Calculated properties

We ran r²SCAN+SOC on Fe<sub>2</sub>Pd<sub>8</sub>Bi (C2/m) and found that its magnetic anisotropy constant is 0.40 MJ/m³, its magnetic anisotropy energy is 0.21 meV per magnetic atom, its magnetic anisotropy field is 1.8 T, its magnetic hardness parameter is 1.24 and its bound on the energy product is 65 kJ/m³.
We ran r²SCAN on amorphous Ti0.7Ta0.3O1.56N0.39 on 4H-SiC (remark: a learned potential made the glass) and found that its insulator density is 4.847 g/cm³ and its insulator's optical permittivity is 5.199.
When a film of monoclinic Co<sub>2</sub>Al<sub>9</sub>(101) on trigonal Ge<sub>2</sub>Sb<sub>2</sub>Te<sub>5</sub>(0001) is calculated with r²SCAN+rVV10 with HSE06 band edges (remark: this method failed a lab check: a barrier's change between two metals on one substrate), the electron barrier is -0.01 eV.
When I4/mcm TlInSe2(100) on R-3m SrUO4(01-12) is calculated with r²SCAN+rVV10 with HSE06 band edges, the conduction offset (film less substrate) is -0.39 eV.
When Co<sub>4</sub>NiRh<sub>2</sub>Pt<sub>2</sub> (C2/m) is calculated with r²SCAN, the field gradient Vzz (Pt) is -1.46 ×10²¹ V/m² and the field gradient's asymmetry (Pt) is 0.95.
We ran r²SCAN with HSE06 band edges on interstitial nitrogen in ordered In<sub>0.5</sub>Ga<sub>0.5</sub>N (Pmc2<sub>1</sub>) (in equilibrium with the phases into which the crystal would decompose) and found that its formation energy with Fermi level at valence band top (charge +3) is 1.34 eV.
When Li (Im-3m) is calculated with BEEF-vdW, the longitudinal speed of sound is 6.25 km/s, the transverse speed of sound is 2.92 km/s and the Debye temperature is 328 K. Measurements on it find a longitudinal speed of sound of 5.868 km/s (cubic, 0 K), a transverse speed of sound of 2820 m/s (at 12 MHz) and a Debye temperature of 344 K (low-temperature value).
When KEuPSe<sub>4</sub> (Pnma) is calculated with r²SCAN+U, the Curie Weiss temperature is 1.2 K.
We ran r²SCAN+SOC on Hf5Co4Zn (P4/mmm) and found that its magnetic anisotropy constant is 0.51 MJ/m³ and its magnetic anisotropy energy is 0.13 meV per magnetic atom.
We ran r²SCAN+SOC on NaFeIn2F6 (Fm-3m) and found that its orbital moments (spins along c, Fe) is 0.013 μB and its orbital moments (spins along a, Fe) is 0.013 μB.
When Pb2OsO5 (Immm) is calculated with r²SCAN, the field gradient Vzz (Pb) is 4.13 ×10²¹ V/m², the field gradient's asymmetry (Pb) is 0.17, the field gradient Vzz (Os) is 6.77 ×10²¹ V/m², the field gradient's asymmetry (Os) is 0.69, the quadrupole coupling size (Os) is 141 MHz and the highest NQR line (Os) is 75.8 MHz.
When electrons in PbBi4Te7 (P-3m1) is calculated with r²SCAN+SOC (remark: The undoped crystal's own electrons and holes change the coefficient by 10 μV/K or more up to 10¹⁹ per cm³ at 300 K, up to 10¹⁹ at 600 K and up to 10²⁰ at 900 K, and the second set's often at heavier doping and lower temperature too. Those values, of which some even have their sign reversed, hang on the gap, and on giving electrons and holes the same relaxation time. r2SCAN usually makes a gap too narrow. HSE06 gives these bands a gap of 0.07 eV), the Seebeck coefficient at 900 K (doping 1e+18 per cm³) is 4 μV/K and the Seebeck coefficient at 900 K (doping 1e+19 per cm³) is -14 μV/K.
When p-type carriers in ZnS (P3m1) is calculated with r²SCAN+SOC, the Seebeck coefficient at 600 K (doping 1e+18 per cm³) is 669 μV/K, the Seebeck coefficient at 600 K (doping 1e+19 per cm³) is 472 μV/K and the Seebeck coefficient at 600 K (doping 1e+20 per cm³) is 279 μV/K.
When the 193Ir nuclear gamma resonance (NGR) spectrum of Mg<sub>2</sub>Ir<sub>2</sub>Ga (Immm) is calculated with r²SCAN, the quadrupole splitting (Ir) is -6.10 mm/s, the field gradient Vzz (Ir) is -39.2 ×10²¹ V/m² and the field gradient's asymmetry (Ir) is 0.25.
When Cs<sub>2</sub>VBr<sub>5</sub> (I4mm) is calculated with r²SCAN+U+rVV10, the Curie temperature is 1.8 K, the mean field temperature is 2.8 K, the Curie Weiss temperature is 2.8 K and the magnon bandwidth is 2.0 meV.
We ran r²SCAN with HSE06 band edges on interstitial oxygen in Sc<sub>4</sub>In<sub>2</sub>O<sub>9</sub> (P-3c1) and found that its transition level above valence band (+2/+1) is 0.41 eV.
We ran r²SCAN+rVV10 with HSE06 band edges on a film of hexagonal Pt<sub>2</sub>B(0001) on cubic PbSe(111) (remark: this method failed a lab check: a barrier's change between two metals on one substrate) and found that its electron barrier is 0.12 eV and its hole barrier is 0.03 eV.
When Hf<sub>2</sub>Fe<sub>3</sub>Ir (R-3m) is calculated with r²SCAN+SOC, the orbital moments (spins along c, Hf) is -0.048 μB, the orbital moments (spins along c, Ir) is 0.078 μB, the orbital moments (spins along a, Hf) is -0.044 μB and the orbital moments (spins along a, Ir) is 0.045 μB.
We ran r²SCAN on the 197Au nuclear gamma resonance (NGR) spectrum of La<sub>3</sub>PdAu<sub>2</sub>Hg<sub>2</sub>In (Amm2) and found that its quadrupole splitting (Au) is 3.19 mm/s, its field gradient Vzz (Au) is 29.4 ×10²¹ V/m² and its field gradient's asymmetry (Au) is 0.36.
We ran r²SCAN on Sb<sub>0.18</sub>Te<sub>0.76</sub>Se<sub>0.06</sub> glass and found that its static dielectric constant is 37.808.
When Sc<sub>5</sub>Ir<sub>2</sub>In<sub>4</sub> (Pbam) is calculated with r²SCAN, the field gradient Vzz (Ir) is 24.1 ×10²¹ V/m², the field gradient's asymmetry (Ir) is 0.61, the quadrupole coupling size (Ir) is 476 MHz and the highest NQR line (Ir) is 252 MHz.
We ran r²SCAN on CaIr<sub>2</sub>Ga<sub>3</sub> (Cmcm) and found that its field gradient Vzz (Ir) is -20.2 ×10²¹ V/m² and its field gradient's asymmetry (Ir) is 0.37.
We ran r²SCAN on Sc3Pt2Sn3 (P-62m) and found that its field gradient Vzz (Pt) is 13.5 ×10²¹ V/m² and its field gradient's asymmetry (Pt) is 0.00.
We ran r²SCAN with HSE06 band edges on lanthanum substituting for barium in Ba<sub>5</sub>Pt<sub>2</sub>O<sub>9</sub> (P321) (site 2d at 1/3 2/3 0.25, in the growth that favours it most) (remark: further charges may be stable) and found that its formation energy with Fermi level at valence band top (charge +1) is -1.33 eV.
We ran r²SCAN+rVV10 on BaPtAuSb<sub>2</sub> (P2<sub>1</sub>/m) and found that its field gradient Vzz (Pt) is -7.57 ×10²¹ V/m² and its field gradient's asymmetry (Pt) is 0.03.
We ran r²SCAN on LiPdPt6 (Fm-3m) and found that its field gradient Vzz (Pt) is 7.71 ×10²¹ V/m² and its field gradient's asymmetry (Pt) is 0.11.
When CaMn<sub>2</sub>P<sub>2</sub> (P-3m1) is calculated with r²SCAN+SOC, the orbital moments (spins along a, Mn) is 0.007 μB and the orbital moments (spins along [0.50 1 −0.30], Mn) is 0.007 μB.
We ran r²SCAN on Zr<sub>2</sub>CrPt (P4/mmm) and found that its Curie temperature is 342 K, its magnon bandwidth is 311 meV, its spin wave stiffness is 631 meV Å² and its exchange stiffness is 2.6 pJ/m.
We ran HSE06+SOC on p-type carriers in zinc blende HgS and found that its Seebeck coefficient at 300 K (doping 1e+18 per cm³) is 546 μV/K, its Seebeck coefficient at 300 K (doping 1e+19 per cm³) is 350 μV/K, its Seebeck coefficient at 300 K (doping 1e+20 per cm³) is 169 μV/K and its Seebeck coefficient at 300 K (doping 1e+21 per cm³) is 50 μV/K.
When Ti<sub>2</sub>FePdPt<sub>2</sub>Al<sub>2</sub> (P-4m2) is calculated with r²SCAN+SOC, the magnetic anisotropy constant is -0.54 MJ/m³ and the magnetic anisotropy energy is -0.39 meV per magnetic atom.
When Cs<sub>3</sub>HgCl<sub>5</sub> (Pnma) is calculated with r²SCAN+rVV10, the field gradient Vzz (Hg) is 14.0 ×10²¹ V/m², the field gradient's asymmetry (Hg) is 0.78, the quadrupole coupling size (Hg) is 131 MHz and the highest NQR line (Hg) is 71.8 MHz.
We ran r²SCAN on Ba4TaAs4 (P42/nmc) and found that its Curie temperature is 81 K, its mean field temperature is 96 K, its Curie Weiss temperature is 96 K, its magnon bandwidth is 61 meV, its spin wave stiffness is 660 meV Å² and its exchange stiffness is 0.83 pJ/m.